First-principles data

formula	symmetry	case	theory	result
NiIn3	P4/nmm	no spin	DFT (r2SCAN)	energy of formation -0.13 eV per atom
RbAu	Pm-3m	-	DFT (PBE)	net moment 0.00 μB per atom